Computed values

compound; space group; case; theory; result
Ba2MgAu; -; (110) film, about 8 Å thick (on the ordered crystal's own axes); DFT-LDA; DOS near EF (about ±0.2 eV) 1.111 states/eV per atom
CsRb2Au3SbAs; Cm; -; GGA-PBEsol; "mass density 7.180 g cm⁻³; average distance from each atom to its closest neighbor 2.954 Å; mean interatomic distance between antimony and its 3 nearest neighbouring atoms 2.647 Å; mean interatomic distance between arsenic and its 3 nearest neighbouring atoms 2.515 Å"